Relaxed structures from a DFT study of F on O's site next to N on O's site in La2O3 (P-3m1); on the O site with 6 La at 2.73 Å and the O site with 4 La at 2.37 to 2.45 Å

They can include metastable forms, forms that only their symmetry keeps from distorting, and reference structures, such as a clean host or a free molecule. Many lattices were held, and may come from another functional. Learned potentials proposed many of the starting structures, and made any amorphous part.

A supercell with the defect (1 F, 48 La, 1 N and 70 O atoms, charge -2), relaxed in r2SCAN:
120
Lattice="0 13.6321 0 11.8057 -6.816 0 0 -6.816 -12.254" pbc="T T T"
O 5.98 -10.218 -12.197
O 9.833 -10.14 -12.186
F 4.074 -6.788 -12.202
O 7.874 -6.825 -12.219
O 9.744 -3.485 -12.188
O 5.871 -3.408 -12.24
O 1.989 -3.273 -12.172
O 0 0.022 -12.228
O 3.926 -0.005 -12.217
O 7.81 -0.029 -12.214
O 11.725 0.017 -12.242
O 1.985 3.273 -12.15
La 11.803 -11.344 -10.782
La 9.81 -1.137 -10.778
La 7.87 2.275 -10.758
La 1.891 5.63 -10.801
La 5.978 -7.993 -10.711
La 9.858 -7.965 -10.705
La 7.887 -4.554 -10.738
La 3.942 -4.455 -10.733
La 1.972 -1.134 -10.697
La 5.904 -1.112 -10.725
La 0.001 2.252 -10.738
La 3.905 2.275 -10.741
O 2.009 -5.703 -10.215
O 3.926 4.596 -10.162
O 5.874 -5.701 -10.115
O 7.85 -2.275 -10.076
O 11.781 -2.286 -10.119
O 5.894 1.144 -10.074
O 9.832 1.142 -10.114
O 7.901 -9.087 -10.028
O 9.838 -5.701 -10.039
O 0.012 -2.267 -10.031
O 3.94 -2.245 -10.02
O 1.963 1.123 -10.011
O 0.019 -4.564 -8.358
O 1.936 5.676 -8.384
O 5.911 -7.973 -8.312
O 7.86 -4.551 -8.314
O 3.933 -4.531 -8.328
O 11.802 -4.529 -8.269
O 5.904 -1.124 -8.274
O 9.83 -1.135 -8.334
O 3.928 2.305 -8.312
O 7.872 2.268 -8.303
O 9.852 -7.967 -8.236
O 1.976 -1.138 -8.21
La 5.906 -5.692 -7.659
La 9.843 1.138 -7.669
La 3.902 4.568 -7.671
La 1.974 7.946 -7.689
La 9.831 -5.683 -7.603
La 0.016 -2.302 -7.588
La 3.939 -2.268 -7.572
La 7.876 -2.276 -7.644
La 11.792 -2.27 -7.631
La 5.893 1.149 -7.639
La 1.966 1.153 -7.584
La 7.89 4.537 -7.59
O 7.797 -6.791 -6.184
O 1.974 -3.552 -6.192
O 5.903 -3.428 -6.159
O 9.781 -3.363 -6.169
O 9.849 3.314 -6.187
O 2.017 3.498 -6.2
O 0.007 6.793 -6.164
O 3.91 6.802 -6.192
O 11.767 -6.769 -6.113
O 7.889 0.003 -6.127
O 4.026 0.069 -6.139
O 5.917 3.416 -6.127
La 9.924 -7.894 -4.557
La 3.909 -4.572 -4.643
La 11.765 -4.611 -4.568
La 7.8 -4.513 -4.621
La 5.895 -1.108 -4.618
La 9.826 -1.144 -4.621
La 3.99 2.3 -4.613
La 7.915 2.281 -4.643
La 1.96 5.649 -4.627
La 5.924 5.67 -4.627
La 0.018 9.033 -4.628
La 1.913 -1.071 -4.48
O 9.702 -5.611 -4.007
O 3.967 -2.307 -4.035
O 11.792 -2.261 -3.983
O 9.841 1.122 -3.953
O 5.947 1.152 -3.95
O 2.046 1.258 -4.033
O 11.804 4.426 -4.039
O 7.883 4.546 -4.003
O 1.977 7.914 -3.956
O 5.878 7.925 -3.966
O 7.853 -2.247 -3.949
O 3.943 4.558 -3.949
O 9.82 -1.111 -2.168
O 7.885 2.265 -2.184
O 1.972 5.686 -2.178
O 5.887 5.677 -2.171
O 3.937 9.026 -2.184
O 0.008 9.087 -2.157
O 7.856 -4.54 -2.139
O 11.751 -4.392 -2.123
O 5.909 -1.09 -2.146
O 3.941 2.243 -2.108
O 9.724 5.622 -2.13
N 2.114 -1.163 -2.049
La 9.891 -5.723 -1.567
La 3.978 -2.35 -1.572
La 1.833 1.099 -1.603
La 0.034 11.458 -1.58
La 7.88 -2.271 -1.503
La 11.797 -2.204 -1.502
La 5.947 1.173 -1.542
La 9.858 1.164 -1.503
La 3.91 4.534 -1.505
La 7.834 4.528 -1.511
La 5.92 7.929 -1.512
La 1.961 7.957 -1.504
